When a (110)-oriented surface of Fe2CoNi intermetallic (P4/mmm, tetragonal) (thickness t = 8.1 Å) is calculated with BLYP, the magnetization M is 2.0 μB/atom.

When a (001)-oriented NaCl-type GdSb surface (thickness t = 15.3 Å) is calculated with PBE, the magnetization M is 3.5 μB/atom.

When the (10-10) surface of NiAs-type CrSb (P63/mmc) (10.1 Å film) is calculated with LDA, the magnetization M is 1.3 μB/atom.

We ran PBEsol on a (001) film of Mo2Fe (about 13 Å thick ({110} on the underlying cubic axes)) and found that its magnetization M is 0.7 μB/atom.

Measurements on CoFe (CsCl type (B2), Pm-3m) find a saturation moment per atom of 2.35 μB (atomically ordered). When CoFe (Cmmm) is calculated with PBEsol, the magnetization M is 2.1 μB/atom.

We ran RPBE on a (001)-oriented B20 MnSi surface (thickness t = 9.0 Å) and found that its magnetization M is 0.8 μB/atom.

We ran WC on a slab cut parallel to the (111) plane of Ag (~9 Å thick, outermost Ag replaced by Fe) and found that its magnetization M is 1.5 μB/atom.

When the (11-20) surface of Mo3Ru3Co (R3m) (6.7 Å film) is calculated with LDA, the magnetization M is 0.1 μB/atom.